First-principles data

crystal, symmetry, theory, computed Eg [eV]
HfLi₄S₄, I4̄2m, DD-RSH-CAM, 5.04